Calculations on the transformation of H$_2$O plus GeH$_3$(GeH$_3$) into H$_2$ plus GeH$_2$(OH)(GeH$_3$) under aqueous conditions (undissociated molecules at 1 mol/L in pure water, no explicit solvent) with ωB97M-V/C-PCM//B3LYP-D4 (remark: checked against only a few measurements) yield a Gibbs energy of reaction at 25 °C of 2.5 kJ/mol.
With DLPNO-CCSD(T)/CBS//B3LYP-D4 plus ωB97M-V/SMD solvation, we obtain for the transformation of HF plus SiH$_2$(OH)(SiH$_2$PH$_2$) into SiH$_2$F(OH) plus SiH$_3$(PH$_2$) under aqueous conditions (undissociated molecules at 1 mol/L in pure water, no explicit solvent) (remark: checked against only a few measurements; the continuum hydrates HF too weakly) a Gibbs energy of reaction at 25 °C of -144.4 kJ/mol.
With PBE0-D3(BJ)/SMD//B3LYP-D4, we obtain for the aqueous reaction CH3C(O)OOH + H14F2Si10 (SMILES F[Si]1(F)[SiH]2[SiH2][SiH]3[SiH2][SiH]([SiH2]2)[SiH2][SiH]1[SiH2]3) → CH3COOH + H14F2OSi10 (SMILES F[Si]1(F)O[SiH]2[SiH2][SiH]3[SiH2][SiH]([SiH2]2)[SiH2][SiH]1[SiH2]3) (undissociated molecules at 1 mol/L in pure water, no explicit solvent) (remark: checked against only a few measurements) a Gibbs energy of reaction at 25 °C of -494.5 kJ/mol.
With PBE0-D3(BJ)/SMD//B3LYP-D4, we obtain for the aqueous reaction HF + Si(SiH3)(OSiH3)3 → SiF(SiH3)(OSiH3)2 + SiH3(OH) (undissociated molecules at 1 mol/L in pure water, no explicit solvent) (remark: checked against only a few measurements; the continuum hydrates HF too weakly) a Gibbs energy of reaction at 25 °C of -24.1 kJ/mol.
Calculations on the transformation of H$_2$O plus Si(OH)(OSiH$_3$)(NHSiH$_3$)$_2$ into SiH$_3$(NH$_2$) plus Si(OH)$_2$(OSiH$_3$)(NHSiH$_3$) under aqueous conditions (undissociated molecules at 1 mol/L in pure water, no explicit solvent) with r2SCAN-D4/SMD//B3LYP-D4 (remark: checked against only a few measurements) yield a Gibbs energy of reaction at 25 °C of -39.4 kJ/mol.
Calculations on the aqueous reaction H2O + GeCl(OH)3 → HCl + Ge(OH)4 (undissociated molecules at 1 mol/L in pure water, no explicit solvent) with r2SCAN-D4/SMD//B3LYP-D4 (remark: checked against only a few measurements) yield a Gibbs energy of reaction at 25 °C of 27.3 kJ/mol.
Calculations on the transformation of HF plus Si(OH)$_2$(NH$_2$)(NHSiH$_3$) into SiH$_3$(NH$_2$) plus SiF(OH)$_2$(NH$_2$) under aqueous conditions (undissociated molecules at 1 mol/L in pure water, no explicit solvent) with ωB97M-V/C-PCM//B3LYP-D4 (remark: checked against only a few measurements) yield a Gibbs energy of reaction at 25 °C of -79.0 kJ/mol.
With ωB97M-V/C-PCM//B3LYP-D4, we obtain for the transformation of HF plus SiHF(GeH$_3$)$_2$ into SiHF$_2$(GeH$_3$) plus GeH$_4$ under aqueous conditions (undissociated molecules at 1 mol/L in pure water, no explicit solvent) (remark: checked against only a few measurements) a Gibbs energy of reaction at 25 °C of -125.7 kJ/mol.
Calculations on the transformation of HF plus GeH$_2$(SiH$_3$)$_2$ into GeH$_2$F(SiH$_3$) plus SiH$_4$ under aqueous conditions (undissociated molecules at 1 mol/L in pure water, no explicit solvent) with ωB97M-V/SMD//B3LYP-D4 (remark: checked against only a few measurements; the continuum hydrates HF too weakly) yield a Gibbs energy of reaction at 25 °C of -35.2 kJ/mol and an electronic energy of reaction of -26.7 kJ/mol.
With DLPNO-CCSD(T)/CBS//B3LYP-D4 plus ωB97M-V/SMD solvation, we obtain for the aqueous reaction HCl + In(OH)2(OGa(OH)2(H2O))(H2O) → GaCl(OH)2(H2O) + In(OH)3(H2O) (undissociated molecules at 1 mol/L in pure water, no explicit solvent) (remark: checked against only a few measurements) a Gibbs energy of reaction at 25 °C of -32.7 kJ/mol.
With r2SCAN-D4/SMD//B3LYP-D4, we obtain for the aqueous reaction CH3C(O)OOH + GeH2F(SiH3) → CH3COOH + GeHF(OH)(SiH3) (undissociated molecules at 1 mol/L in pure water, no explicit solvent) (remark: checked against only a few measurements) a Gibbs energy of reaction at 25 °C of -369.7 kJ/mol.
Calculations on the transformation of H$_2$O plus SiF(OH)$_3$ into HF plus Si(OH)$_4$ under aqueous conditions (undissociated molecules at 1 mol/L in pure water, no explicit solvent) with DLPNO-CCSD(T)/CBS//B3LYP-D4 plus ωB97M-V/SMD solvation (remark: checked against only a few measurements; the continuum hydrates HF too weakly) yield a Gibbs energy of reaction at 25 °C of 35.1 kJ/mol.
Calculations on the aqueous reaction HF + Nb(O)(OH)2(NHNb(O)(OH)2) → Nb(O)(OH)2(NH2) + Nb(O)F(OH)2 (undissociated molecules at 1 mol/L in pure water, no explicit solvent) with ωB97M-V/SMD//B3LYP-D4 (remark: checked against only a few measurements; the continuum hydrates HF too weakly) yield a Gibbs energy of reaction at 25 °C of -97.3 kJ/mol and an electronic energy of reaction of -96.0 kJ/mol.
With LC-ωPBE-D3(BJ)/SMD//B3LYP-D4, we obtain for the transformation of CH$_3$C(O)OOH plus SiHF$_3$ into CH$_3$COOH plus SiF$_3$(OH) under aqueous conditions (undissociated molecules at 1 mol/L in pure water, no explicit solvent) (remark: checked against only a few measurements) a Gibbs energy of reaction at 25 °C of -447.3 kJ/mol.
With DLPNO-CCSD(T)/CBS//B3LYP-D4 plus ωB97M-V/SMD solvation, we obtain for the aqueous reaction H2O + H4O7Si4 (SMILES O[Si]12O[SiH]3O[SiH](O[SiH](O3)O1)O2) → H6O8Si4 (SMILES O[SiH]1O[SiH]2O[SiH](O1)O[Si](O)(O)O2) (undissociated molecules at 1 mol/L in pure water, no explicit solvent) (remark: checked against only a few measurements) a Gibbs energy of reaction at 25 °C of -46.7 kJ/mol.
With PBE0-D3(BJ)/SMD//B3LYP-D4, we obtain for the aqueous reaction HF + H14OSi9 (SMILES O[Si]12[SiH2][SiH]3[SiH2][SiH]([SiH2][SiH]1[SiH2]3)[SiH2]2) → H15FOSi9 (SMILES O[Si]1(F)[SiH2][SiH]2[SiH2][SiH]([SiH3])[SiH2][SiH]1[SiH2]2) (undissociated molecules at 1 mol/L in pure water, no explicit solvent) (remark: checked against only a few measurements; the continuum hydrates HF too weakly) a Gibbs energy of reaction at 25 °C of -81.9 kJ/mol.
Calculations on the transformation of HF plus SiF(NHSiH$_3$)$_3$ into SiF$_2$(NHSiH$_3$)$_2$ plus SiH$_3$(NH$_2$) under aqueous conditions (undissociated molecules at 1 mol/L in pure water, no explicit solvent) with LC-ωPBE-D3(BJ)/SMD//B3LYP-D4 (remark: checked against only a few measurements; the continuum hydrates HF too weakly) yield a Gibbs energy of reaction at 25 °C of -59.2 kJ/mol.
With DLPNO-CCSD(T)/CBS//B3LYP-D4 plus ωB97M-V/SMD solvation, we obtain for the process HF + Sb(OH)$_2$(OSb(OH)$_2$) → SbF(OH)$_2$ + Sb(OH)$_3$ in the aqueous phase (undissociated molecules at 1 mol/L in pure water, no explicit solvent) (remark: checked against only a few measurements; the continuum hydrates HF too weakly) a Gibbs energy of reaction at 25 °C of -36.3 kJ/mol.
With LC-ωPBE-D3(BJ)/SMD//B3LYP-D4, we obtain for the transformation of HF plus SiF(OH)(OSiH$_3$)$_2$ into SiH$_3$(OH) plus SiF$_2$(OH)(OSiH$_3$) under aqueous conditions (undissociated molecules at 1 mol/L in pure water, no explicit solvent) (remark: checked against only a few measurements; the continuum hydrates HF too weakly) a Gibbs energy of reaction at 25 °C of -18.1 kJ/mol.
Calculations on the process H$_2$O + SiF$_3$(OP(O)(OH)$_2$) → H$_3$PO$_4$ + SiF$_3$(OH) in the aqueous phase (undissociated molecules at 1 mol/L in pure water, no explicit solvent) with ωB97M-V/C-PCM//B3LYP-D4 (remark: checked against only a few measurements) yield a Gibbs energy of reaction at 25 °C of -25.2 kJ/mol.
Calculations on the transformation of NH$_2$OH plus GeH$_2$(GeH$_3$)$_2$ into GeH$_2$(GeH$_3$)(ONH$_2$) plus GeH$_4$ under aqueous conditions (undissociated molecules at 1 mol/L in pure water, no explicit solvent) with DLPNO-CCSD(T)/CBS//B3LYP-D4 plus ωB97M-V/SMD solvation (remark: checked against only a few measurements) yield a Gibbs energy of reaction at 25 °C of 19.6 kJ/mol.
With DLPNO-CCSD(T)/CBS//B3LYP-D4 plus ωB97M-V/SMD solvation, we obtain for the aqueous reaction CH3C(O)OOH + H14OSi9 (SMILES O[Si]12[SiH2][SiH]3[SiH2][SiH]([SiH2][SiH]1[SiH2]3)[SiH2]2) → CH3COOH + H14O2Si9 (SMILES O[Si]12O[SiH2][SiH]3[SiH2][SiH]([SiH2][SiH]1[SiH2]3)[SiH2]2) (undissociated molecules at 1 mol/L in pure water, no explicit solvent) (remark: checked against only a few measurements) a Gibbs energy of reaction at 25 °C of -514.2 kJ/mol.
With LC-ωPBE-D3(BJ)/SMD//B3LYP-D4, we obtain for the aqueous reaction Si(CH3)3(OSiH3) + NH3 → Si(CH3)3(NH2) + SiH3(OH) (undissociated molecules at 1 mol/L in pure water, no explicit solvent) (remark: checked against only a few measurements) a Gibbs energy of reaction at 25 °C of 59.7 kJ/mol.
With LC-ωPBE-D3(BJ)/SMD//B3LYP-D4, we obtain for the transformation of H$_2$O$_2$ plus Ge(SiH$_3$)(OSiH$_3$)$_3$ into H$_2$O plus Ge(OSiH$_3$)$_4$ under aqueous conditions (undissociated molecules at 1 mol/L in pure water, no explicit solvent) (remark: checked against only a few measurements) a Gibbs energy of reaction at 25 °C of -429.0 kJ/mol.